Simulation summary

hybrid DFT (HSE06) predicts that Sb1 Y2 (No. 139) (remark: doubtful: it includes the strain energy of another functional's geometry) has a formation energy per atom of -0.95 eV/atom.